- gallium phosphide, substitutional lithium impurity at the gallium site (LiGa), charge -1, spin 1/2, about C3v symmetry, nucleus: Li with 4 P at 2.33 to 2.54 Å, part of the defect, 2.54 Å from the atom with the most spin: DD-PBE0 on HSE06 geometries isotropic HFCC of ⁷Li -2.15 MHz, anisotropic ⁷Li hyperfine constant b (A∥ = a + 2b) 1.73 MHz, ⁷Li quadrupole coupling constant (QCC) -0.14 MHz, Voronoi spin population of the atom 0.049 electrons
- monoclinic IGZO (P2/m, no. 10), lithium–tungsten defect pair (LiZn–WIn), Ga and Zn ordered in rows, charge +1, spin 1/2, on the In site with 6 O at a mean 2.19 Å, about C1 symmetry, nucleus: Li with 5 O at 1.93 to 2.23 Å, part of the defect, 3.62 Å from the atom with the most spin: PBEsol on HSE06 geometries (remark: sensitive to the k-mesh) isotropic HFCC of ⁷Li -0.11 MHz, anisotropic ⁷Li hyperfine constant b (A∥ = a + 2b) 0.50 MHz, ⁷Li quadrupole coupling constant (QCC) -0.12 MHz, Voronoi spin population of the atom 0.000 electrons